DFT results

orthorhombic In2CuNaSe4 in Ama2 by PBEsol -> volume 27.0 Å³/atom
H4SnNCl3 in R3 by MACE-MPA-0 (machine-learned potential) -> volume 20.1 Å³/atom
rhombohedral Al2Ga4InSb7 in R3m by PBEsol -> volume 29.6 Å³/atom
trigonal TiW2Si2C5 in P3m1 by r2SCAN -> volume 11.9 Å³/atom